Simulation summary

When the Li_Zn-W_In associate in InGaZnO4 (P2/m, #10) (Ga and Zn ordered in rows, charge +2, on the In site with 6 O at 2.15 to 2.21 Å, atom: W with 6 O at 1.84 to 2.06 Å, part of the defect) is calculated with r2SCAN ΔSCF (remark: such values missed their lab check, which had only other elements), the initial-state W 4f binding-energy shift with respect to the W_Ga defect with charge +3 is -0.54 eV.

When the v_W defect in 2H-WSe2 (2H polytype, at the measured lattice, charge 0, atom: W with 6 Se at 2.44 to 2.56 Å, 3.3 Å from the defect) is calculated with r2SCAN ΔSCF (remark: such values missed their lab check, which had only other elements; the ground state's spin is unsure), the initial-state contribution to the W 4f core-level shift relative to the perfect crystal is 0.22 eV.